{"formula": "GaNbO4", "sg": "I-4m2", "case": "(100) surface, 3.8 Å film", "xc": "HSE06@PBE", "computed minimum direct energy gap [eV]": 5.898}
{"formula": "bismuth aluminum oxide (BiAlO3)", "sg": "C2/m", "case": "(001) slab, 13.5 Å film", "xc": "revTPSS", "computed minimum direct energy gap [eV]": 1.740}
{"formula": "Bi2Sb2STe5", "sg": "Cm", "case": "(010) surface, 8.5 Å film", "xc": "GGA-PBEsol", "computed minimum direct energy gap [eV]": 0.893}
{"formula": "mercury zinc sulfide (HgZnS2)", "sg": "R3m", "case": "(11-20) slab, 5.9 Å film", "xc": "HSE06@PBE", "computed minimum direct energy gap [eV]": 2.534}